Computed values

Calculations on θ-CuAl2 with Zn substituted on Al sites at the (112)[1-10] symmetric tilt grain boundary (solute on the roomiest Al site, 0.83 nm² of boundary per solute atom) with r²SCAN (remark: not checked against measurements) yield a segregation energy relative to a substitutional site in bulk CuAl2 (negative = favorable segregation) of -0.19 eV.
Calculations on the reaction Ti-O + NH3 → Ti-NH2 + H-O of one molecule with one Ti-O bond in non-crystalline TiO2 (attack on Ti bonded to 5 O, cleaving one typical 1.82 Å bond to O that bridges 2 Ti at 146°) with rev-vdW-DF2 on r2SCAN+rVV10 geometries (remark: the same calculation in r2SCAN+rVV10 missed its lab check on reaction energies; a learned potential made the glass; other bonds change too; the search is unsure in glasses with a metal; the attacked bond doesn't fully break) yield a ΔE_rxn (vs. free molecule + empty glass, negative = favourable) of 1.58 eV.
Calculations on one Ga atom on free-standing monolayer GaS with one S vacancy in the upper face (at its deepest site) with r2SCAN+rVV10 yield a Δz from the sheet mid-plane (positive upward) of 1.65 Å, a Bader charge on the Ga atom of 0.07 e, a Hirshfeld magnetic moment of Ga of 0.26 μ_B, a net magnetic moment (spin) of 1 μ_B and a shortest Ga-Ga distance of 2.33 Å.
With r2SCAN + spin-orbit coupling, we obtain for BaPb (space group Cmcm, orthorhombic) (relaxed using the r2SCAN functional, c the shortest axis and b the longest) a Fermi velocity averaged over the Fermi surface of 4.91 ×10⁵ m/s.
Calculations on an intermediate of the gas-phase ligand exchange Pt(CH3)2(cod) + Si2H6 → PtH(CH3)(cod) + CH3SiH2SiH3 (singlet, whose only reacting bonds are the old Pt-C and the new Pt-H; cod: 1,5-cyclooctadiene) with PW6B95-D3(BJ)//ωB97X-D3(BJ) (remark: not checked against measurements) yield a relative enthalpy ΔH at 298 K (isolated reactants taken as zero) of 6.5 kJ/mol.
Calculations on the recoil ejection of Cu from the surface of pristine Cu(111) after an uptake of 13.7 H atoms nm⁻² (kick along the outward normal to the Cu atom, which has 9 Cu-Cu and 3 Cu-H bonds to the surface and lies 0.79 Å below the highest atom, 0.66 nm² cell at 0 K) with r2SCAN molecular dynamics (remark: this method missed its lab check on differences between elements' cohesive energies; it passes close to another atom) yield an Eth for recoil ejection of 5.50 eV and a threshold recoil energy as a multiple of the removal energy without relaxation of 1.05.
With transition-state theory on HSE06-D3(BJ)//r2SCAN+rVV10, we obtain for the reaction O-H* + Ru(acac)2(CO)2 → O-Ru(acac)(CO)2* + Hacac (Ru(acac)2(CO)2 = bis(acetylacetonato)dicarbonylruthenium) at a full inhibitor layer of bis(dimethylamino)dimethylsilane (bound by SiMe2(NMe2)2 + H* → SiC4H12N* + C2H7N; 0.7 per nm²) on methylated amorphous SiO2 as a model for SiOCH, with 2.8 Si–CH3 nm⁻² and 1.4 OH nm⁻² (cell footprint 1.45 nm², gas pressure set to 10 Pa) (remark: not checked against measurements; from a constrained structure, not a true saddle; one patch of a glass that a learned potential made; the slab may have a lower form; with estimated vibrations) a kB T² d ln k/dT for the reaction from the adsorbed state at 250 °C of 1.41 eV, a log10 of the rate constant from the adsorbed state in s⁻¹ at 250 °C of -1.9, a log10(k_−1/s⁻¹) for the reverse step at 250 °C of 9.7 and a log10 of the reaction probability at 250 °C of -13.9.
With one-shot HSE06 on r2SCAN+rVV10 orbitals and geometries, we obtain for a free-standing (011) slab of nonpolar orthorhombic (Pbcn) ZrO2 with 12 cation layers (hkl relative to a 5.0 Å × 5.6 Å × 5.2 Å cell, unpassivated) (remark: not checked against measurements; the Pbcn crystal isn't quite a minimum; the film left that phase as it relaxed, and what it became depends on the search; the k-mesh can miss a band edge) a two-surface average ionization energy (IE) of 6.83 eV, an electron affinity χ (two-surface average) of 1.33 eV and a computed Eg (counting any surface states) of 5.50 eV.
With transition-state theory on ωB97M-V//r2SCAN+rVV10, we obtain for the reaction [C4H11O3Si]* + Mo(CO)6 → [C4H11O3Si]Mo(CO)5* + CO at a full inhibitor layer of butyltrihydroxysilane (bound by Si(nBu)(OH)3 + NH2* → SiC4H11O3* + NH3; 3.4 per nm²), less one molecule per cell, on amorphous Si3N4 surface with 4.3 NH2 nm⁻² and 4.3 NH nm⁻² (cell footprint 1.16 nm², gas pressure set to 10 Pa) (remark: not checked against measurements; an unconfirmed saddle; its edge-sharing tetrahedra may be unusually reactive; one patch of a glass that a learned potential made; the reference layer relaxed to a lower form; the slab has a lower form; with estimated vibrations) a kB T² d ln k/dT for the reaction from the adsorbed state at 250 °C of 1.39 eV, a log10 of the rate constant from the adsorbed state in s⁻¹ at 250 °C of -1.7, a log10(k_−1/s⁻¹) for the reverse step at 250 °C of 6.0 and a log10 of the reaction probability at 250 °C of -10.7.
Calculations on an O atom (neighbours Zn at 2.04 Å (which has 5 O), Zn at 2.05 Å (4 O), In at 2.22 Å (6 O), In at 2.31 Å (5 O), In at 2.61 Å (6 O); H at 2.25 Å; 2.25 Å from the defect) at interstitial H (charge 0; as H on metal; nearest metals Zn at 1.7 Å, Zn at 2.2 Å, Zn at 2.6 Å, In at 2.6 Å and Zn at 2.6 Å) in indium zinc oxide (amorphous, 1 In per 5 Zn) with HSE06 on r2SCAN geometries (remark: a learned potential made the glass; this form is never the stable one in HSE06) yield an isotropic hyperfine interaction constant of the ¹⁷O nucleus of -31.2 MHz, a principal ¹⁷O hyperfine coupling constant of smallest magnitude of -15.4 MHz, a ¹⁷O hyperfine principal value (intermediate in magnitude) of -15.4 MHz and a principal value of A(¹⁷O) with the largest magnitude of -62.8 MHz.
Calculations on the gas-phase reaction SiI3N(C(CH3)(NCH3))(CH3) → SiI2N(C(CH3)(NCH3))(CH3) + I with rev-vdW-DF2//PBE0-D3(BJ) yield a molar enthalpy of reaction at 298 K of 251.3 kJ/mol.
Calculations on Nd-substituted rutile TiO2 (8-f.u. supercell, 2 Nd_Ti, 1 oxygen vacancy) (lowest-energy ordering found, stress-free lattice, symmetry P1, ideal rutile axes chosen so that a ≤ b, single domain, mechanically clamped response at 0 K) with r2SCAN+rVV10 with PBEsol's Born charges and ε∞ (remark: this method missed its lab check; the rutile cell is partly reconstructed; undoped rutile TiO2 comes out much too soft) yield a min. principal dielectric constant (static) of 12.6, a second-largest eigenvalue of the total (electronic + ionic) dielectric tensor of 24.1 and a largest principal static dielectric constant of 31.5.
Calculations on the polar Pca2₁ phase of Hf0.5Zr0.5O2 with 18.8 cat.% Y and compensating vacancies on 4.69% of O sites (stress-free, one Hf13Zr13Y6O61 SQS, monodomain, 1 = long axis, 3 = polarization direction with fluorite as the nonpolar reference) with HSE06 (remark: not checked against measurements; the polar phase is strongly distorted; a more distorted form of the stress-free polar phase is lower; functionals disagree widely) yield an e33 of -0.50 C m⁻².
Calculations on thermal ALD of Al3Ti on Al-terminated Al3Ti(110) using Ti(CH3)Cl3 followed by Al(N(CH3)2)3 and then H2 (doses: 10 Pa for 2 s then 100 Pa for 10 s then 100 Pa for 10 s, with 5 s purges) with a mean-field microkinetic model on optB88-vdW//rev-vdW-DF2 (worse than guessing on published processes) (remark: this model missed its lab check; the model has no sink for the precursor's carbon, so any that stays limits growth; saturation is unsure, as dense layers rebuild the surface; no growth of Al3Ti, with solid AlN favoured; that may be false, as this functional puts deposition too far uphill; not yet steady) yield a net Al gain per ALD cycle at a substrate temperature of 400 °C of 0.57 atoms/nm² and a net Ti gain per ALD cycle at a substrate temperature of 400 °C of 0.023 atoms/nm².
Calculations on the reaction O-H* + Hf(NMe2)4 → O-Hf(NMe2)3* + HNMe2 (Hf(NMe2)4 = tetrakis(dimethylamido)hafnium) at a full inhibitor layer of (dimethylamino)trimethylsilane (bound by SiMe3(NMe2) + H* → SiC3H9* + C2H7N; 2.5 per nm²), less one molecule per cell, on native-oxide model for ruthenium consisting of a disordered RuO2 layer on Ru(0001) with 3.8 OH per square nanometre (cell footprint 1.57 nm²) with r2SCAN+rVV10 (remark: one patch of a glass that a learned potential made) yield a Bader atomic charge of the O atom taking part in the reaction, at the transition state of -1.15 e, a Bader atomic charge of the H atom taking part in the reaction, at the transition state of 0.54 e, a Bader atomic charge of the Hf atom taking part in the reaction, at the transition state of 2.55 e and a Bader atomic charge of the N atom taking part in the reaction, at the transition state of -1.19 e.
With rev-vdW-DF2 on r2SCAN+rVV10 geometries, we obtain for the reaction Si-CH3 + HBr → Si-Br + CH4 of one molecule with one Si-CH3 bond in organosilica glass (SiCOH) with Si:CH3 = 3:2 (model composition Si27C18O45H54) (single typical site: bond length 1.85 Å, Si under attack with 3 O and 1 C neighbors, departing C with 3 H and 1 Si neighbors and angles to the bond of 108°, 112° and 113°) (remark: barely checked against measurements; the glass is a bond-switching model; probably about 0.2 eV too low, to judge by coupled cluster on molecules; a higher saddle may lie on the way) a transition-state energy relative to the gas-phase molecule and pristine glass of 1.49 eV and an activation energy relative to the molecule's lowest-energy state next to the bond of 1.79 eV.